Calculations on Cu$_3$Se$_2$ (space group No. 155) (at 4 GPa) with r2SCAN yield a dilatation ΔV/V of -4.511 %.
Calculations on PbHg$_2$Te$_3$ (space group No. 164) (at 3 GPa) with r2SCAN yield a dilatation ΔV/V of -5.293 %.